r2SCAN meta-GGA gives AlMoO8Re (space group No. 8) a volumetric mass density of 4.68 g cm⁻³, an energy relative to competing phases of 11 meV atom⁻¹ and a cohesive energy of the solid of 5.79 eV atom⁻¹. r2SCAN meta-GGA predicts that CdEuPd (space group No. 62) has an enthalpy of formation of -0.6 eV atom⁻¹.